Computed values

When the reaction Mo((CH3)3CN)2(N(CH3)2)2(g) + 8 H2O(g) → Mo(s) + 2 CH3C(CH2)CH3(g) + 4 CO2(g) + 15 H2(g) + 2 N2(g) is calculated with r2SCAN+rVV10//rev-vdW-DF2 (remark: this method missed its lab check, putting depositions too far uphill), the electronic reaction energy is 8.68 eV, the reaction free energy with each gas at 1 bar (200 °C) is -2.54 eV, the reaction free energy with each gas at 1 bar (300 °C) is -4.25 eV and the reaction free energy with each gas at 1 bar (400 °C) is -6.00 eV.
When the reaction Ni(CH2CHCH2)Cp(g) + 1/3 Si3H8(g) → NiSi(s) + 8/5 CpH(g) + 23/15 H2(g) is calculated with r2SCAN+rVV10//rev-vdW-DF2 (remark: this method missed its lab check, putting depositions too far uphill), the electronic reaction energy is -1.30 eV, the reaction free energy with each gas at 1 bar (200 °C) is -2.36 eV, the reaction free energy with each gas at 1 bar (300 °C) is -2.55 eV and the reaction free energy with each gas at 1 bar (400 °C) is -2.75 eV.